Within SOGGA, a neutral O vacancy (3-fold site) in Lu2Ti2O7 (C2/m) (33-atom cell, from the pure elements) (remark: doubtful: it includes the strain energy of another functional's geometry) is found to have a formation energy of 6.25 eV.